Crystal; System; Theory; Remark; Result
amorphous In-Ga-Zn-O (In:Ga:Zn = 1:4:1); "O atom (bonded to 1 In and 2 Ga; 3.46 Å from the defect) at interstitial H (charge -1; as a hydroxyl; nearest metals Ga at 2.5 Å, Ga at 2.6 Å, In at 2.8 Å, Ga at 2.8 Å and Ga at 3.6 Å)"; LAK on r2SCAN geometries; "such values missed their lab check; a learned potential made the glass; metals trap two of the electrons, and in HSE06 such forms are almost never as stable as charge +1"; quadrupole coupling C_Q of ¹⁷O 4.18 MHz
amorphous In-Ga-Zn-O (In:Ga:Zn = 3:2:1); O atom (bonded to 3 In and 1 Ga at 1.96 to 2.24 Å), melt-quench model no. 7, without defects; LAK on r2SCAN geometries; "such values missed their lab check; a learned potential made the glass"; quadrupole coupling C_Q of ¹⁷O -1.06 MHz
amorphous In-Ga-Zn oxide (In:Ga:Zn = 2:3:1); "O atom (bonded to 1 In, 1 Ga and 1 Zn; 2.08 Å from the defect) at interstitial H (charge +1; as a hydroxyl; nearest metals Ga at 2.3 Å, Zn at 2.5 Å, In at 2.6 Å, Ga at 3.0 Å and In at 3.2 Å)"; r2SCAN meta-GGA; "such values missed their lab check; a learned potential made the glass"; "quadrupole coupling C_Q of ¹⁷O -4.32 MHz; field-gradient asymmetry η 0.73"
Ga-Zn-O in the amorphous phase (Ga:Zn at. ratio 1:5); "O atom (neighbours Zn at 1.95 Å (which has 4 O), Zn at 1.97 Å (4 O), Zn at 2.01 Å (4 O), Ga at 2.05 Å (3 O); 2.4 Å from the defect) at an O vacancy holding one H (charge -1; as H on metal; the missing O was bonded to 2 Ga and 1 Zn; nearest metals Ga at 1.4 Å, Ga at 1.6 Å, Zn at 1.7 Å, Zn at 3.2 Å and Zn at 3.3 Å)"; HSE06 on r2SCAN geometries; "such values missed their lab check; a learned potential made the glass; it may ionize in a larger cell; metals trap two of the electrons, and in HSE06 such forms are almost never as stable as charge +1"; "quadrupole coupling C_Q of ¹⁷O -2.57 MHz; field-gradient asymmetry η 0.33"
amorphous In-Ga-Zn oxide (In:Ga:Zn = 3:1:1); "O atom (bonded to 3 In; 3.32 Å from the defect) at an O vacancy (charge +2; the missing O was bonded to 2 In and 1 Ga; nearest metals Ga at 2.1 Å, In at 2.2 Å, In at 2.3 Å, In at 3.2 Å and Zn at 3.3 Å)"; HSE06 on r2SCAN geometries; "such values missed their lab check; a learned potential made the glass; includes a lasting rearrangement of the glass; the sign means little, as η is near 1"; quadrupole coupling C_Q of ¹⁷O 4.17 MHz
amorphous In-Zn oxide (In:Zn = 1:5); "O atom (bonded to 4 Zn; 2.76 Å from the defect) at interstitial H (charge -1; as H on metal; nearest metals Zn at 1.7 Å, Zn at 1.7 Å, Zn at 2.9 Å, Zn at 3.1 Å and Zn at 3.2 Å)"; LAK on r2SCAN geometries; "such values missed their lab check; a learned potential made the glass; usually not the lowest form at this charge"; quadrupole coupling C_Q of ¹⁷O 2.18 MHz
amorphous In-Ga oxide (In:Ga = 2:1); "O atom (bonded to 3 In and 1 Ga; 3.02 Å from the defect) at interstitial H (charge -1; as a hydroxyl; nearest metals In at 2.4 Å, In at 2.5 Å, In at 2.5 Å, In at 2.9 Å and Ga at 3.2 Å)"; HSE06 on r2SCAN geometries; "such values missed their lab check; a learned potential made the glass; it may ionize in a larger cell; metals trap two of the electrons, and in HSE06 such forms are almost never as stable as charge +1; includes a lasting rearrangement of the glass"; quadrupole coupling C_Q of ¹⁷O -2.52 MHz
Ga-Zn-O in the amorphous phase (Ga:Zn at. ratio 5:1); "O atom (bonded to 3 Ga; 2.21 Å from the defect) at an O vacancy (charge +2; the missing O was bonded to 4 Ga; nearest metals Ga at 2.0 Å, Ga at 2.1 Å, Ga at 2.3 Å, Ga at 2.4 Å and Ga at 3.6 Å)"; r2SCAN meta-GGA; "such values missed their lab check; a learned potential made the glass"; "quadrupole coupling C_Q of ¹⁷O 6.52 MHz; field-gradient asymmetry η 0.62"
amorphous In-Ga-Zn-O (In:Ga:Zn = 1:2:1); O atom (bonded to 2 In, 1 Ga and 1 Zn at 1.99 to 2.29 Å), melt-quench model no. 7, without defects; LAK on r2SCAN geometries; "such values missed their lab check; a learned potential made the glass"; quadrupole coupling C_Q of ¹⁷O -2.63 MHz
In-Ga-O in the amorphous phase (In:Ga at. ratio 1:1); "O atom (bonded to 2 In and 1 Ga; 2.77 Å from the defect) at an O vacancy holding one H (charge +1; as H on metal; the missing O was bonded to 1 In and 2 Ga; nearest metals Ga at 1.6 Å, In at 2.1 Å, Ga at 2.1 Å, In at 3.5 Å and Ga at 3.7 Å)"; HSE06 on r2SCAN geometries; "such values missed their lab check; a learned potential made the glass"; quadrupole coupling C_Q of ¹⁷O 5.90 MHz
Ga-Zn-O in the amorphous phase (Ga:Zn at. ratio 1:1); "O atom (bonded to 3 Ga and 1 Zn; 2.52 Å from the defect) at an O vacancy (charge +2; the missing O was bonded to 2 Ga and 1 Zn; nearest metals Zn at 1.8 Å, Ga at 2.0 Å, Ga at 2.4 Å, Ga at 3.0 Å and Zn at 3.2 Å)"; HSE06 on r2SCAN geometries; "such values missed their lab check; a learned potential made the glass"; quadrupole coupling C_Q of ¹⁷O 4.38 MHz
amorphous Ga-Zn oxide (Ga:Zn = 1:2); "O atom (bonded to 1 Ga and 3 Zn; 2.96 Å from the defect) at an O vacancy holding one H (charge +1; as H on metal; the missing O was bonded to 1 Ga and 2 Zn; nearest metals Ga at 1.7 Å, Zn at 2.0 Å, Zn at 2.1 Å, Ga at 3.0 Å and Zn at 3.4 Å)"; HSE06 on r2SCAN geometries; "such values missed their lab check; a learned potential made the glass"; quadrupole coupling C_Q of ¹⁷O -1.57 MHz